Computed values

Within r2SCAN, theta-TaN (P-6m2) is found to have an atomisation energy per atom including spin-orbit effects of 7.48 eV per atom. In the lab, TaN (hexagonal, P-62m) shows a cohesive energy of 7.8 eV per atom (atomization enthalpy at 298 K, thermochemical cycle).